Simulation summary

[r2SCAN] sigma-5 (210)[001] symmetric tilt grain boundary in fcc Cu with Fe impurity, solute on the Cu site 2.6 Å away from the interface plane, boundary area of 0.86 nm² per solute atom (remark: this method missed its lab check): energy of the segregated solute minus that of the solute on a substitutional site in bulk Cu = -0.04 eV